Computed values

With PBE0, we obtain for OsC3O3Cl2 in P31 a theoretical least direct gap of 5.32 eV and a density of 2.41 g/cm³.
With r²SCAN, we obtain for Ir₃Si in #127 a net moment of 0.00 μB per atom.
Calculations on GaNaCs₂As₂ in #72 with HSE06+D3 yield an energy of formation of -0.66 eV per atom.
Calculations on TcSn₃₀KSe₃₂ in #1 with r2SCAN+rVV10 yield a largest atomic moment of 2.64 μB, a magnetisation of 0.00 T and a lead of parallel spins over the best other order of -5 meV per magnetic atom.
Calculations on Nb₅BiO₁₅ in #2 with r²SCAN yield a bulk modulus of 176 GPa.
Calculations on GaPt₂P in #31 with r²SCAN yield a volume of 15.7 Å³ per atom.
Calculations on Gd8AuGa7O24 in P-1 with r²SCAN (remark: the magnetic order is undecided) yield a net moment of 0.00 μB per atom.
With HSE06 with spin-orbit coupling, we obtain for PdBaS in #63 a theoretical band gap of 0.77 eV.
With r²SCAN, we obtain for Ti₂Hf₅NaSi₇Te₇ in #15 a bulk modulus of 35 GPa.
Calculations on the In₄AsP₃ (210) surface in #31 with r2SCAN+rVV10 yield a surface energy of 0.71 J/m².
Calculations on the m-Ni₄B₃ (111̄) surface with the study of adsorption in HSE06+D4 (starting from r2SCAN's structures) yield an adsorption energy of O by HSE06+D4 of -0.46 eV, an adsorption energy of N by HSE06+D4 of -0.87 eV and an adsorption energy of N less that of O by HSE06+D4 of -0.40 eV.
Calculations on the HfSr₆O₈ (111) surface in #225 with r²SCAN (remark: on (111), C next to Sr, H to O, at a higher saddle than the lowest, with the bond at 1.48 Å) yield a transition-state energy for splitting CH4 in r2SCAN of 0.16 eV.
Calculations on Cs₂BeAlTiO₈As in #7 with HSE yield a theoretical band gap of 5.13 eV.
With HSE, we obtain for Hf₂NaN₃ in #194 a theoretical least direct gap of 3.59 eV.
Calculations on Mn₂Sr₃O₈ in #166 with r²SCAN yield a net moment of 0.00 μB per atom.
With r2SCAN+rVV10, we obtain for HfGe₂F₈ in #12 an energy of formation of -3.01 eV per atom.